First-principles data

Calculations on WMoS2Se2 (space group P3m1, no. 156) (+0.5% equibiaxial strain in (0001)) with LDA yield a hole mass (harmonic mean over directions) of 0.692 m_e.